Simulation summary

amorphous In-Zn-O with In:Zn = 5:1, O atom (bonded to 4 In; 3.39 Å from the defect) at an O vacancy holding one H (charge +1; as H on metal; the missing O was bonded to 4 In; nearest metals In at 2.0 Å, In at 2.3 Å, In at 2.5 Å, In at 2.9 Å and Zn at 3.4 Å)
functional: r2SCAN
remark: not checked against measurements; a learned potential made the glass; without the cell's charged background, about 0.2 eV higher per unit of positive charge; with the core hole its sign may differ
initial-state O 1s core-level shift (CLS) from the mean O binding energy in the defect-free film: 0.12 eV
O 1s BE shift (initial state only, same atom, defective minus pristine): 0.09 eV

amorphous indium gallium zinc oxide with an atomic ratio of In:Ga:Zn = 1:2:1, O atom (bonded to 1 In, 2 Ga and 1 Zn; 3.53 Å from the defect) at an O vacancy (charge +2; the missing O was bonded to 2 Ga and 1 Zn; nearest metals Ga at 1.9 Å, Zn at 2.3 Å, Ga at 2.6 Å, Zn at 3.2 Å and Zn at 3.2 Å)
functional: r2SCAN
remark: not checked against measurements; a learned potential made the glass; without the cell's charged background, about 0.2 eV higher per unit of positive charge; with the core hole its sign may differ
initial-state O 1s core-level shift (CLS) from the mean O binding energy in the defect-free film: 0.26 eV
O 1s BE shift (initial state only, same atom, defective minus pristine): 0.23 eV

amorphous In-Zn-O with In:Zn = 2:1, O atom (bonded to 3 In and 1 Zn; to 3 In without the defect; 3.94 Å from the defect) at interstitial H (charge -1; as H on metal; nearest metals In at 1.9 Å, In at 1.9 Å, In at 2.5 Å, In at 3.1 Å and In at 3.4 Å)
functional: r2SCAN
remark: not checked against measurements; a learned potential made the glass; the structure isn't a minimum in HSE06; usually not the lowest form at this charge; includes a lasting rearrangement of the glass; without the cell's charged background, about 0.2 eV higher per unit of positive charge; with the core hole its sign may differ
initial-state O 1s core-level shift (CLS) from the mean O binding energy in the defect-free film: -0.03 eV
O 1s BE shift (initial state only, same atom, defective minus pristine): -0.25 eV

amorphous indium gallium zinc oxide with an atomic ratio of In:Ga:Zn = 2:3:1, O atom (bonded to 2 In and 1 Ga; 3.50 Å from the defect) at an O vacancy (charge 0; the missing O was bonded to 2 In and 2 Ga; nearest metals In at 1.9 Å, Ga at 1.9 Å, Ga at 2.4 Å, In at 2.4 Å and In at 3.6 Å)
functional: r2SCAN
remark: not checked against measurements; a learned potential made the glass; with the core hole its sign may differ
initial-state O 1s core-level shift (CLS) from the mean O binding energy in the defect-free film: -0.47 eV
O 1s BE shift (initial state only, same atom, defective minus pristine): -0.10 eV